First-principles data

Cl1 I1 Li6 S2 (P4/mmm, no. 123) was studied in MACE-MPA-0 (machine-learned potential), where its frequency of the lowest Γ-point optical mode (negative values denote imaginary frequencies) equals -150.5 cm-1.
tantalum niobium vanadium silicide (Ta₂NbVSi₄) (Pmmm, no. 47) was studied in PET-OMAD-S (machine-learned potential), where its frequency of the lowest Γ-point optical mode (negative values denote imaginary frequencies) equals -106.9 cm-1.
Within vdW-DF-C09, CsCl-type LiAg (-1% uniaxial strain parallel to [110]) is found to have a frequency of the lowest Γ-point optical mode (negative values denote imaginary frequencies) of 337.4 cm-1.
InGaSe2 (R3m) (+3% uniaxial strain along [1-100]) was studied in rev-vdW-DF2, where its frequency of the lowest Γ-point optical mode (negative values denote imaginary frequencies) equals 43.72 cm-1.
cesium silver sulfide (CsAg₃S₂) (C2/m, no. 12) was studied in PET-OMat-S (machine-learned potential), where its frequency of the lowest Γ-point optical mode (negative values denote imaginary frequencies) equals 33.00 cm-1.
H1 Se1 Y1 (P6̄m2, no. 187) (ε_biax = +1% in the (0001) plane) was studied in PBE, where its frequency of the lowest Γ-point optical mode (negative values denote imaginary frequencies) equals 175.8 cm-1, its relative permittivity εr (electronic contribution, averaged over directions) equals 8.770 and its polarization-averaged long-wavelength refractive index equals 2.961.
SnSiGe2 (P3m1) was studied in GFN1-xTB (tight binding), where its frequency of the lowest Γ-point optical mode (negative values denote imaginary frequencies) equals 29.69 cm-1.
ruthenium lead silicide (Ru₂PbSi) (P2₁, no. 4) was studied in MACE-MPA-0 (machine-learned potential), where its frequency of the lowest Γ-point optical mode (negative values denote imaginary frequencies) equals 79.10 cm-1.
Within rev-vdW-DF2, Ge1 Mg1 O2 (P4mm, no. 99) is found to have a frequency of the lowest Γ-point optical mode (negative values denote imaginary frequencies) of 63.53 cm-1.
Within PBE+D3(BJ), SiPI (Ima2) is found to have a frequency of the lowest Γ-point optical mode (negative values denote imaginary frequencies) of 67.71 cm-1.
Within EAM (force field), B2 WMo (Pm-3m) (+1.5% biaxial strain in the (001) plane, other dimensions held) is found to have a frequency of the lowest Γ-point optical mode (negative values denote imaginary frequencies) of 181.3 cm-1.
Within PBE+D3(BJ), As1 Cl1 Ti1 (P3m1, no. 156) (ε_biax = +2% in the (0001) plane) is found to have a frequency of the lowest Γ-point optical mode (negative values denote imaginary frequencies) of 136.5 cm-1.
sodium gold selenide (NaAuSe) (P6₃/mmc, no. 194) was studied in r2SCAN, where its frequency of the lowest Γ-point optical mode (negative values denote imaginary frequencies) equals 27.94 cm-1.
Within SevenNet-l3i5 (machine-learned potential), 2H-AuAlO₂ (P6₃/mmc, no. 194) is found to have a frequency of the lowest Γ-point optical mode (negative values denote imaginary frequencies) of 53.79 cm-1.
W3Mo2Si10 (Fmmm) was studied in PBEsol, where its frequency of the lowest Γ-point optical mode (negative values denote imaginary frequencies) equals 105.1 cm-1.
Co₅Ag₆Ir intermetallic (P3m1, no. 156) was studied in PET-OMat-S (machine-learned potential), where its frequency of the lowest Γ-point optical mode (negative values denote imaginary frequencies) equals 19.03 cm-1.